Simulation summary

| crystal | system | method | remark | vertical emission energy if radiative (electron capture at charge +2) [eV] | vertical photoionization energy (electron release from charge +1) [eV] |
|---|---|---|---|---|---|
| baddeleyite-type HfO₂ | vacancy–F defect pair (Va_O–F_O), at O sites with 3 Hf neighbors (average 2.08 Å) and 3 Hf neighbors (average 2.08 Å), spin moment 1 μB in the +2 charge state and 0 μB in the +1 charge state, with the +1 charge state in a metastable structure | HISS | the pair isn't bound at some charges; such values missed their lab check | 0.92 | 3.18 |